Simulation summary

| Compound | Symmetry | Case | Method | Result |
|---|---|---|---|---|
| TaNb2CrN2 | P4/nmm, No. 129 | - | PBEsol+DMFT | max. long-lived d moment (PM state) 0.154 μ_B; instantaneous d-shell moment (maximum over sites) 1.953 μ_B; QP mass enhancement 1.121 |
| Co2Ag3Al3(0 1 0) slab | Cm, No. 8 | t_film = 4.3 Å | PBEsol+DMFT | max. long-lived d moment (PM state) 1.549 μ_B; instantaneous d-shell moment (maximum over sites) 1.811 μ_B; QP mass enhancement 3.382 |
| Ba3HfTiMnO9 | P3m1, No. 156 | - | PBEsol+DMFT | max. long-lived d moment (PM state) 2.959 μ_B; instantaneous d-shell moment (maximum over sites) 3.165 μ_B |
| D022 NbAl3 | - | - | PBEsol+DMFT | max. long-lived d moment (PM state) 0.075 μ_B; instantaneous d-shell moment (maximum over sites) 1.699 μ_B; QP mass enhancement 1.085 |